DFT results

compound	symmetry	system	functional	remark	result
hafnium zirconate	Pc	complex of Al at the Zr position and La at the Zr position, polar orthorhombic phase, Hf and Zr in alternate (001) planes, charge -1, spin 1/2, about C1 symmetry, nucleus: O with 2 Zr at 2.06 to 2.15 Å and 1 Hf at 2.13 Å, 2.65 Å from the atom with the most spin	r2SCAN on HSE06 geometries	this charge is never the stable one; in a test radical the isotropic part was over 25% off the all-electron value	¹⁷O hyperfine coupling (Axx + Ayy + Azz)/3 -7.95 MHz; ¹⁷O dipolar hyperfine coupling T (A∥ = a_iso + 2T) -7.11 MHz
sapphire (aluminum(III) oxide)	-	complex of C at the Al position and Zr at the Al position, charge -1, spin 1/2, about C1 symmetry, nucleus: O with 1 C at 1.28 Å and 3 Al at 1.90 to 2.23 Å, 1.28 Å from the atom with the most spin	HSE06	this charge is never the stable one	¹⁷O hyperfine coupling (Axx + Ayy + Azz)/3 -9.51 MHz; ¹⁷O dipolar hyperfine coupling T (A∥ = a_iso + 2T) -15.7 MHz; N↑ − N↓ in the atom's Voronoi cell 0.082 electrons; local s-channel spin population (PAW-sphere projection) 0.001 electrons; p-orbital spin population in the atom's PAW sphere 0.047 electrons
ferroelectric orthorhombic hafnium(IV) oxide	-	complex of La at the Hf position and Y at the Hf position, charge -1, spin 1/2, about C1 symmetry, nucleus: O with 3 Hf at 2.11 to 2.24 Å and 1 La at 2.43 Å, 4.59 Å from the atom with the most spin	DD-PBE0 on HSE06 geometries	this charge is never the stable one; the electron may be partly the host's own	¹⁷O hyperfine coupling (Axx + Ayy + Azz)/3 -3.34 MHz; ¹⁷O dipolar hyperfine coupling T (A∥ = a_iso + 2T) -2.72 MHz; quadrupolar coupling constant χ of oxygen-17 -1.60 MHz; N↑ − N↓ in the atom's Voronoi cell 0.015 electrons
m-zirconium(IV) oxide	-	complex of Al at the Zr position and Si at the Zr position, charge 0, spin 1/2, about C1 symmetry, nucleus: O with 4 Zr at 2.14 to 2.36 Å, 2.51 Å from the atom with the most spin	HSE06	a lower, rearranged state exists	¹⁷O hyperfine coupling (Axx + Ayy + Azz)/3 -12.9 MHz; ¹⁷O dipolar hyperfine coupling T (A∥ = a_iso + 2T) -6.32 MHz; quadrupolar coupling constant χ of oxygen-17 -0.83 MHz; EFG asymmetry parameter η 0.28; N↑ − N↓ in the atom's Voronoi cell 0.035 electrons; local s-channel spin population (PAW-sphere projection) 0.002 electrons